Simulation summary

[Ce(C6H4O2)(OH)(H2O)4] in water, distorted pentagonal bipyramidal, doublet, ligand bound by 2 phenolic O; ligand, in any protonation state: catecholate by B3LYP-D4/C-PCM with no outer waters => bond length from Ce to the ligand's phenolic O 2.389 Å, Ce–O distance to the hydroxido ligand 2.259 angstrom, shortest bond distance between cerium and an aqua ligand 2.667 angstrom, longest Ce–water bond distance 2.702 angstrom